[r2SCAN, initial state alone] Lu3YMg2B4 (P-3m1), element: Y: average Y 3d5/2 binding energy in the initial-state approximation = 155.48 eV, initial-state ΔEB of Y 3d5/2 (max − min over sites) = 0.00 eV